Simulation summary

Formula & Case & Method & Remark & Bader charge of Zn (ground state) [e] & Bader charge of Zn (with the core hole, counting its charge) [e] & Range of the initial-state Zn 2p3/2 shifts over the like atoms (highest less lowest) [eV] \\
\hline
hydroxylated (0001) slab of wurtzite ZnO (bridging OH: 5.6 nm⁻²) & surface Zn atom (bonded to 3 O, and to O of the adsorbate; 1.3 Å below the adsorbate-free surface's top heavy atom; one of 2 alike) beside the adsorbed product of the step OH* + H2O2 → OOH* + H2O, surface coverage 0.92 nm⁻² & r2SCAN on r2SCAN+rVV10 geometries & the slab has an unscreened polarization field; the product may have lower forms & 1.27 & 1.84 & 0.25 \\